First-principles data

compound, symmetry, system, functional, site-averaged isomer shift δIS (rel. to Ir metal) [mm/s]
tetragonal La2Ir4ZnSi3, P-4m2, recoil-free γ-ray resonance absorption by iridium-193, r2SCAN, 0.64
tetragonal BaIr2GaSi, P4/nmm, recoil-free γ-ray resonance absorption by iridium-193, r2SCAN, 0.55
hexagonal Ca5Ir19P12, P-62m, recoil-free γ-ray resonance absorption by iridium-193, r2SCAN, -0.80
orthorhombic Ti5Ir6Ga, Immm, recoil-free γ-ray resonance absorption by iridium-193, r2SCAN, 0.92
tetragonal Sc5Ir4Ga, P4/mmm, recoil-free γ-ray resonance absorption by iridium-193, r2SCAN, 1.13
orthorhombic La3Ir4Zn4, Immm, recoil-free γ-ray resonance absorption by iridium-193, r2SCAN, 1.52
orthorhombic Ir4Au2B3, Amm2, recoil-free γ-ray resonance absorption by iridium-193, r2SCAN, -0.65
tetragonal Y2Ir3ZnGe4, P-4m2, recoil-free γ-ray resonance absorption by iridium-193, r2SCAN, 0.39
orthorhombic Cr5NiIr6, Immm, recoil-free γ-ray resonance absorption by iridium-193, r2SCAN, 1.07
LaIr2Si2, P4/nmm, 193Ir Mössbauer spectrum, r2SCAN, 0.60
Y3Sc4Ir4, Immm, 193Ir Mössbauer spectrum, r2SCAN, 2.56
ScNbIr2Sb2, Pmn21, 193Ir Mössbauer spectrum, r2SCAN, 0.40